Calculated properties

| Formula | Space group | System | Method | Ionisation energy [eV] |
|---|---|---|---|---|
| SrCu$_{2}$O$_{3}$ (111) | Cmmm | top layer O, then Cu, from the bulk band edges | DFT-HSE06 | 5.4 |